Simulation summary

r2SCAN run on triclinic Ba4Bi3O10Sb in P1, no. 1 finished: mean electron mass = 0.76 m_e
PBEsol run on tetragonal AcCsF4 in P4/mmm, no. 123 finished: mean electron mass = 0.50 m_e
TASK run on tetragonal Ca2O6ScTa in P4/mmm, no. 123 finished: mean electron mass = 0.66 m_e
r2SCAN run on BeZnS2 in Pmc21 (remark: doubtful) finished: mean electron mass = 0.39 m_e
MVS run on Mg2Zn3CdSe2Te4 in C2 finished: mean electron mass = 0.21 m_e
PBEsol run on orthorhombic Br2I4Li5Na in Cmmm, no. 65 finished: mean electron mass = 0.31 m_e
AM05 run on CdLu2SiO6 in R-3 finished: mean electron mass = 0.38 m_e
PBEsol run on cubic Ca6HfS8 in Fm-3m, no. 225 finished: mean electron mass = 0.52 m_e
TASK run on orthorhombic BeCdSe2 in Pmn21, no. 31 finished: mean electron mass = 0.23 m_e
r2SCAN run on cubic MnRhSiTi in F-43m, no. 216 finished: mean electron mass = 0.56 m_e
PBEsol run on tetragonal ordered Cs0.25K0.25Rb0.5AgTe in I4mm, no. 107 finished: mean electron mass = 0.14 m_e
HSE06 run on orthorhombic ordered CsK1.5Na0.5H2Br in Amm2, no. 38 finished: mean electron mass = 0.54 m_e
MS2 run on tetragonal Al3BN2P2 in P-4m2, no. 115 (remark: doubtful) finished: mean electron mass = 0.37 m_e
EV93 run on rhombohedral CdMgO6TeZn in R3, no. 146 finished: mean electron mass = 0.29 m_e
r2SCAN+rVV10 run on monoclinic Br2HIRb4 in P2/m, no. 10 finished: mean electron mass = 0.91 m_e
PBEsol run on monoclinic lanthanum hafnate in C2/m, no. 12 finished: mean electron mass = 0.52 m_e